formula  case  theory  remark  reactive adsorption energy E_ads vs. gas-phase adsorbate (more negative = stronger binding) [eV]
F2 adsorbed on non-crystalline SiO2 after drying, with strained, exposed Si atoms and 1.4 free OH per square nanometre  coverage 0.69 per nm², reacted: split into 2 × F (on Si), 1 F-F bond opened  r2SCAN+rVV10  this method missed its lab check; one small patch, and a learned potential made the glass; the surface is metastable, as it has a lower form; other products may be lower  -6.23